crystal & symmetry & theory & ΔE$_{f}$ [eV/atom] \\
\hline
Ca$_{7}$Ba$_{2}$B$_{18}$S$_{36}$ & P$\bar{3}$ & HSE06 hybrid DFT & -1.0 \\